{"formula": "Ag substituting for Si at the (110) twin boundary in MnP-type NiSi", "case": "1.47 solute atoms per nm²", "xc": "r2SCAN", "remark": "not checked against measurements", "segregation energy at the most favorable site relative to the corresponding bulk NiSi site, negative if segregating [eV]": -0.52}